DFT results

Formula & Symmetry & System & Theory & Remark & Transverse orbital magnetoresistance Δρ/ρ at Bλ = 100 T nm (averaged over three axes) [%] & Transverse orbital magnetoresistance Δρ/ρ at Bλ = 1000 T nm (averaged over three axes) [%] & Longitudinal orbital magnetoresistance Δρ/ρ at Bℓ = 100 T nm, averaged over three axes [%] & Longitudinal orbital magnetoresistance Δρ/ρ at Bℓ = 1000 T nm, averaged over three axes [%] \\
\hline
SrSn & Cmcm & r2SCAN structure, axes c < a < b & PBEsol + Boltzmann transport with a constant mean free path & not checked against measurements & 1.0 & 38 & 0.41 & 8.8 \\
InAu$_{2}$Zr$_{2}$ & P4/mbm & structure optimized with r2SCAN & LAK + Boltzmann transport with a constant mean free path & not checked against measurements & 1.7 & 42 & 0.76 & 14 \\
L21 InAg$_{2}$La & - & structure optimized with r2SCAN & r2SCAN + spin-orbit coupling + Boltzmann transport with a constant mean free path & not checked against measurements; the lattice has imaginary phonons at 295 K in one or more functionals & 1.7 & 66 & 0.60 & 14 \\
GaTi$_{2}$N & P6$_{3}$/mmc & structure optimized with r2SCAN & HSE06 + Boltzmann transport with a constant mean free path & not checked against measurements & 1.6 & 39 & 0.53 & 10 \\